DFT results

BaSrGaAl (space group Amm2) / r2SCAN meta-GGA / electronic density of states at the Fermi level N(EF) 0.98 per eV per atom